Compound; System; Functional; Shortest W–Cl bond length [Å]; Longest bonded W–Cl distance [Å]; W–O(water) bond distance [Å]
aqueous [WCl5(H2O)]; octahedral, doublet; B3LYP-D4/C-PCM with no outer waters; 2.302; 2.357; 2.137